Computed values

| Compound | Space group | System | Theory | Remark | Result |
|---|---|---|---|---|---|
| SrBi2Al2O7 | R32 | Pb substituting for Bi, 1 in 8 | PBEsol | - | net spin magnetization integrated over the cell 1 μ_B; largest local magnetic moment (spin contribution) 0.168 μ_B |
| ordered In₀.₂₅Al₀.₇₅P | No. 6 | B on the Al site (site 2 of 3), 1 in 12 | rev-vdW-DF2 | doubtful: it includes the strain energy of another functional's geometry | substitutional energy 1.70 eV |
| Sn₃Se₂S₄ | No. 2 | 2D sheet, 1 layer | r2SCAN+D3(BJ) | - | average nearest-neighbor distance 2.595 Å; separation of the outermost nuclei along the surface normal 3.220 Å; lattice parameter a 6.426 Å; lattice constant b 11.13 Å |
| Cu2Au6In | Immm | - | LDA | doubtful: it includes the strain energy of another functional's geometry | E_form -0.03 eV per atom |
| ordered Hg₀.₂Zn₀.₈S₀.₈Se₀.₂ | No. 44 | (100)-oriented surface, 5.8 Å film | HSE06 | - | calculated minimum direct band gap 2.607 eV |
| Ca₂MgHf₉N₃ | No. 164 | - | PBEsol | - | E_form -0.53 eV per atom |
| Sc4Al3N7 | C2/m | neutral Al vacancy (site 2 of 2), 42-atom cell, from the pure elements | r2SCAN | - | ΔE_f 8.48 eV |
| ordered Sn₀.₄Ge₀.₆Se₀.₄Te₀.₆ | No. 160 | (112̄0)-oriented surface, 4.2 Å film | rMS-RPBEl | doubtful: it includes the strain energy of another functional's geometry | γ_surf 0.11 J/m2 |
| NbMo₃Se₄Te₄ | No. 156 | Cr on the Mo site (next to 6 Se), 1 in 9 | HSE06 | doubtful: the cells may be in different spin or electronic states, so their differences needn't come from the stated change | density of states within about 0.4 eV of the Fermi energy 0.165 states/eV per atom; degree of spin polarisation around E_F -12.00 %; net spin magnetization integrated over the cell 2.617 μ_B |
| PbPo | Fm-3m | (001) surface, 13.1 Å film | HSE06 | - | calculated minimum direct band gap 1.173 eV |
| ZrSn₂S₅Se | No. 8 | - | r2SCAN | doubtful: it includes the strain energy of another functional's geometry | E_form -0.87 eV per atom |
| TiPd₃ | No. 139 | (100)-oriented surface, 9.7 Å film | r2SCAN | - | γ_surf 2.01 J/m2 |